Simulation summary

simple cubic Bi (treated as non-magnetic) was studied in r²SCAN+rVV10, where its formation energy equals 0.05 eV atom⁻¹.
Ti₃Te₇ (space group P2₁/m) was studied in r²SCAN+rVV10, where its V/N equals 29.0 A^3/atom.
AuLa₃O₆ (space group P1̄) (treated as non-magnetic) was studied in DFT-r2SCAN, where its theoretical energy gap equals 2.55 eV.
Within DFT-r2SCAN, Ga₅NiCo₄ (space group P4/m) is found to have a net spin moment of 0.00 μ_B/atom.